Simulation summary

[r²SCAN ΔSCF] amorphous gallium-zinc oxide (1:1 Ga:Zn), Zn atom (neighbours O at 1.95, 2.00 and 2.00 Å; H at 1.73 Å; nearest metal Ga at 2.93 Å; 1.73 Å from the defect) at an O vacancy holding one H (charge +1; as H on metal; the missing O was bonded to 1 Ga and 3 Zn; nearest metals Zn at 1.7 Å, Zn at 2.0 Å, Ga at 2.1 Å, Zn at 2.9 Å and Ga at 3.4 Å) (remark: not checked against measurements; a learned potential made the glass; without the cell's charged background, about 0.2 eV higher per unit of positive charge): Zn 2p chemical shift in binding energy, referenced to the average of all Zn sites in the defect-free film = 0.36 eV
[HSE06 ΔSCF on r²SCAN geometries] amorphous indium-zinc oxide (1:5 In:Zn), Zn atom (neighbours O at 1.94, 1.96 and 2.03 Å; H at 1.70 Å; nearest metal Zn at 3.00 Å; 1.7 Å from the defect) at an O vacancy holding one H (charge -1; as H on metal; the missing O was bonded to 2 In and 2 Zn; nearest metals Zn at 1.8 Å, In at 2.3 Å, In at 2.4 Å, Zn at 2.7 Å and Zn at 3.6 Å) (remark: not checked against measurements; a learned potential made the glass; it may ionize in a larger cell; metals trap two of the electrons, and in HSE06 such forms are almost never as stable as charge +1; without the cell's charged background, about 0.2 eV higher per unit of positive charge): Zn 2p chemical shift in binding energy, referenced to the average of all Zn sites in the defect-free film = 0.18 eV
[HSE06 ΔSCF on r²SCAN geometries] a-InGaZnO (In:Ga:Zn = 2:1:3), metal atom (of those within 4 Å) whose 1s level changes most at interstitial H (charge +1) (remark: not checked against measurements; a learned potential made the glass; without the cell's charged background, about 0.2 eV higher per unit of positive charge; most sites include a lasting rearrangement of the glass): average Zn 2p binding energy shift for 13 sites occupied by Zn, with respect to the Zn average in the defect-free film = 0.18 eV, minimum Zn 2p core-level binding-energy shift over 13 Zn sites (relative to the Zn mean in the defect-free film) = -0.04 eV, highest Zn 2p core-level shift among 13 Zn sites, relative to the mean Zn 2p binding energy of the defect-free film = 0.62 eV, mean shift in Zn 2p core-electron binding energy (ΔCEBE) across the 9 sites whose first coordination shell is 4 O, measured from the Zn average in the defect-free film = 0.22 eV, mean shift in Zn 2p core-electron binding energy (ΔCEBE) across the 4 sites whose first coordination shell is 5 O, measured from the Zn average in the defect-free film = 0.09 eV
[HSE06 ΔSCF on r²SCAN geometries] amorphous indium-zinc oxide (2:1 In:Zn), Zn atom (neighbours O at 1.91, 1.97, 2.04 and 2.06 Å; nearest metal Zn at 2.89 Å; 3.25 Å from the defect) at interstitial H (charge +1; as a hydroxyl; nearest metals Zn at 2.4 Å, In at 2.6 Å, In at 2.8 Å, In at 2.9 Å and In at 3.0 Å) (remark: not checked against measurements; a learned potential made the glass; the structure isn't a minimum in HSE06; without the cell's charged background, about 0.2 eV higher per unit of positive charge): Zn 2p chemical shift in binding energy, referenced to the average of all Zn sites in the defect-free film = 0.60 eV
[r²SCAN ΔSCF] a-InGaZnO (In:Ga:Zn = 1:2:1), nearest metal to an H on metal at an O vacancy holding two H (charge 0) (remark: not checked against measurements; a learned potential made the glass; some sites include a lasting rearrangement of the glass): average Zn 2p binding energy shift for 4 sites occupied by Zn, with respect to the Zn average in the defect-free film = 0.13 eV, minimum Zn 2p core-level binding-energy shift over 4 Zn sites (relative to the Zn mean in the defect-free film) = -0.34 eV, highest Zn 2p core-level shift among 4 Zn sites, relative to the mean Zn 2p binding energy of the defect-free film = 0.49 eV, intersite spread in the chemical shift of the Zn 2p photoelectron binding energy (1σ, restricted to the 4 sites where that atom is Zn) = 0.40 eV